Simulation summary

| crystal | space group | case | functional | mean distance from N to 3 W neighbours (for the defect's N) [Å] | mean distance from P to 3 W neighbours (for the defect's P) [Å] |
|---|---|---|---|---|---|
| 2H-WSe₂ | P6₃/mmc | defect pair of a N-for-Se substitution and a P-for-Se substitution (NSe–PSe), 2H polytype, at the measured lattice, charge 0, C1 symmetry | GGA-PBEsol | 1.994 | 2.418 |